When Hf3S5Te [P31m] is calculated with r²SCAN+D3(BJ), the atomic volume is 24 Å^3/atom.
When a substitutional As impurity at the Se site (site 1 of 4) in ordered Sn₀.₃₇₅Ge₀.₆₂₅Se₀.₆₂₅Te₀.₃₇₅ [Cm] (1 in every 10 substituted) is calculated with DFT-r2SCAN, the calculated max. energy gap near EF is 0.775 eV and the calculated HOMO-LUMO energy gap ΔEHL is 0.000 eV.
When a neutral As monovacancy (site 1 of 2) in Y₈SiAs₄S₃ [R3̄m] (32-atom supercell, elemental reference states) is calculated with DFT-HSE06 (remark: doubtful: it includes the strain energy of another functional's geometry), the defect formation enthalpy ΔHf is 4.0 eV.
When Ba₃ScFe₂O₉ [P3̄m1] is calculated with DFT-r2SCAN (remark: doubtful), the degree of spin polarisation around EF is 54.59 %.
When the (100) surface of GaAl2AsSb2 [I-4m2] (6.4 Å film) is calculated with HISS, the IP is 5.4 eV.
When the (100) surface of TiIn [Pmma] (9.7 Å film) is calculated with HSEsol, the average DOS within approximately ±0.2 eV of the Fermi level is 0.732 states/eV per atom.
We ran DFT-HSE06 on a substitutional Li impurity at the Ga site in zinc-blende GaN (1 in every 16 substituted) (remark: doubtful) and found that its cell spin magnetic moment is 0.250 μ_B and its maximum atom-resolved spin moment is 0.040 μ_B.
When a substitutional Au impurity at the Pd site in Rh₂Pd [P3̄m1] (1 in every 9 substituted) is calculated with r²SCAN+SOC, the ΔE_sub is 0.1 eV.
When a (100)-oriented HfCu₂Si₂ surface [I4/mmm] (slab thickness = 5.5 Å) is calculated with r²SCAN+SOC, the E_surf is 1.8 J m⁻².
We ran MACE-MPA-0 (machine-learned potential) on Y4BiTe3 [I4/mmm] and found that its G_Hill is 23.76 GPa, its Young's modulus (Voigt–Reuss–Hill average) is 62.44 GPa, its c11 is 137.4 GPa, its c12 is 15.10 GPa, its c13 is 15.81 GPa and its c33 is 135.7 GPa.
When Zr₄Ta₂Si₄C [C2/m] is calculated with BEEF-vdW, the average DOS within approximately ±0.4 eV of the Fermi level is 0.461 states/eV per atom and the energy relative to the composition-weighted average of Zr₄Ta₂C₅ and Zr₄Ta₂Si₅ in their C2/m forms is 43.71 meV atom⁻¹.
We ran DFT-HSE06 on a substitutional In impurity at the Pb site (site 2 of 2) in MgPb₂SSe₂ [Imm2] (doped with 25% indium) and found that its calculated max. energy gap near EF is 0.517 eV and its calculated HOMO-LUMO energy gap ΔEHL is 0.000 eV.
We ran DFT-r2SCAN on the (100) surface of RaCrS2 [P4/nmm] (9.2 Å film) and found that its WF is 3.1 eV.
We ran r²SCAN+D3(BJ)-ATM on a neutral Sb monovacancy in K₂AuSb [Cmcm] (32-atom host supercell) and found that its cell spin magnetic moment is 1 μ_B and its maximum atom-resolved spin moment is 0.041 μ_B.
When ZrCrAlC [P6̄m2] is calculated with DFT-r2SCAN, the net spin moment is 0.4 μ_B/atom.
We ran DFT-HSE06 on a (110)-oriented PbSn₂SSe₂ surface [I4/mmm] (slab thickness = 8.9 Å) and found that its calculated energy gap is 0.7 eV.
When a neutral I vacancy (site 2 of 2) in AgI [P63mc] (32-atom cell) is calculated with HSE06+D3(BJ), the calculated HOMO-LUMO energy gap ΔEHL is 0.000 eV.
We ran DFT-r2SCAN on PdNb₂TeSe₅ [Cm] (remark: doubtful: it includes the strain energy of another functional's geometry) and found that its energy relative to the composition-weighted average of PdNb₂Se₆ and PdNb₂Te₆ in their C2/m forms is -4.629 meV atom⁻¹.
We ran DFT-r2SCAN on La₃Pt₂Pd₂Ge₄ [Immm] and found that its unit-cell parameter a is 4.305 angstrom, its length of lattice vector b is 4.367 angstrom and its lattice parameter c is 25.02 angstrom.
When Ru substituting for Fe in Zr2FePtSb2 [I-42d] (1 in 4) is calculated with MACE-MPA-0+D3(BJ) (machine-learned potential), the ΔE_sub is -0.5 eV.
When K3NbSe2Te2 [Fmm2] is calculated with DSH, the calculated max. energy gap near EF is 2.824 eV and the calculated HOMO-LUMO energy gap ΔEHL is 2.824 eV.
When the (010) surface of V2CuGa [P21/m] (7.8 Å film) is calculated with DFT (LDA) (remark: doubtful: it includes the strain energy of another functional's geometry), the E_surf is 2.3 J m⁻².
When LiZrSe₂ [P3̄m1] is calculated with DFT-r2SCAN, the unit-cell parameter a is 3.743 angstrom, the lattice parameter c is 6.667 angstrom, the calculated density is 5.256 g/cm^3, the mean nearest-neighbour distance is 2.728 angstrom and the shortest nearest-neighbor distance is 2.727 angstrom.
We ran HISS+SOC on a (100)-oriented La₂OSe₂ surface [Cmc2₁] (slab thickness = 4.2 Å) and found that its IP is 6.6 eV.